DFT results

* Cs2CeF6 in P-3m1: r2SCAN, of the electrons alone, at long wavelengths refractive index 1.538, birefringence magnitude 0.034
* As1 Li1 Pb1 in P6_3mc, #186: DFT (r2SCAN) m*_e along the lightest axis 0.31 m_0, largest principal value of the conduction-band effective mass tensor 0.38 m_0, m*_DOS,e 1.09 m_0, vertical energy gap from the conduction band edge to the next band up 1.16 eV, minimum energy separation to the next conduction band for states near the CBM 0.90 eV, hole effective mass in the lightest direction 0.19 m_0
* Cr1 S2 in P4_2/mnm, #136: DFT (LDA) TDDFT absorption depth at 30.4 nm 122.9 nm, TDDFT absorption depth at 58.4 nm 9.1 nm, R(30.4 nm) from TDDFT 0.23 %, R(58.4 nm) from TDDFT 25.8 %, absorption length ratio L_abs(30.4 nm)/L_abs(58.4 nm) 13.5
* Bi1 Hf2 K1 O6 in R3, #146: DFT (r2SCAN) total magnetic moment per atom 0.0 Bohr magnetons per atom